Within PBEsol, interphase-boundary diffusion of Mg along coincidence-matched Cu(111)/Al-terminated α-Al2O3(0001) (13:4 supercell match, relative rotation 13.9°, with the strain (-4.2% and -4.2%) applied to Al2O3) (remark: the same calculation in r2SCAN missed its lab check; an idealized interface; metastable, as the host can rebuild around the defect; the cell's two interfaces act on each other across the thin layer) is found to have a Q ∥ [-101] (incl. any defect formation) of 1.70 eV, a Q ∥ [1-21] (incl. any defect formation) of 1.70 eV, an activation energy difference relative to bulk diffusion, along the easiest direction of -0.18 eV and a Qgb,min − Q_bulk + E_seg of -2.29 eV.
B3-type ZnO with Ca at 41.7% cation-site occupancy (fully relaxed Zn28Ca20O48 supercell, one special quasi-random structure) was studied in r2SCAN (remark: not checked against measurements), where its total energy difference with respect to the wurtzite phase equals 48.4 meV per formula unit.
Within HSE06, interstitial Ar in ferroelectric LiNbO3 (R3c) (remark: the carriers may be the host's own; a lower state may be missing; a less sure level; the host's gap is unsure; the guest may have taken a host atom's site; this method missed its lab check) is found to have a (2+/0) thermodynamic transition level above the valence band edge of 1.99 eV and a (2+/0) thermodynamic transition level below the conduction band edge of 3.14 eV.
the aqueous cleavage of the Si-N bond of SiF3-N(SiH3)2 (a cluster model of silicon nitride) by acid hydrolysis with H3O⁺ (6 further explicit waters, etchant at 1 mol/L, associative path) was studied in ωB97M-V/C-PCM//B3LYP-D4 (remark: this method missed its lab check; probably too high, as the hydronium must stay beside the bond), where its Gibbs free energy change at 25 °C on going from the separated reactants to transition state 4 (breaking of the Si-N bond) equals 27.4 kJ/mol and its product-complex free energy at 25 °C, referenced to the free reactants equals 6.2 kJ/mol.